Task: estimate the r2SCAN+rVV10 result for C12H36I4O6S6Zn (R-3, #148).
Answer: magnitude of the O quadrupole coupling constant 10.4 MHz, maximum oxygen nuclear quadrupole resonance (NQR) frequency 3.11 MHz, electric field gradient Vzz at S -20.6 ×10²¹ V/m², EFG asymmetry (S) 0.39, magnitude of the S quadrupole coupling constant 34.6 MHz and maximum sulfur nuclear quadrupole resonance (NQR) frequency 17.7 MHz

Task: estimate the r2SCAN+rVV10 result for ottemannite Sn2S3.
Answer: Pugh's ductility index (B/G) 1.58, longitudinal sound velocity vL 3.47 km/s, S-wave velocity VS 2.03 km/s, vm 2.25 km/s, characteristic Debye temperature Θ 233 K and minimum lattice contribution to the thermal conductivity 0.51 W/m-K